BeZnSi2As4 (space group I-4), gallium dopant on a zinc site (Ga_Zn), 1/4 substitution
functional: hybrid DFT (HSE06)
calculated widest gap near the Fermi level: 1.658 eV
calculated gap between filled and empty levels: 0.000 eV